Simulation summary

Ni₂Si (space group Pnma), Ca_Si center, element-rich limits at μi = μi(pure element) or where a vacancy formation energy reaches zero, other compounds neglected | PBEsol on r²SCAN geometries (remark: not checked against measurements) | Ca impurity formation energy in the Ni-rich limit, referenced to bulk Ca 1.06 eV | Ca impurity formation energy in the Si-rich limit, referenced to bulk Ca 2.93 eV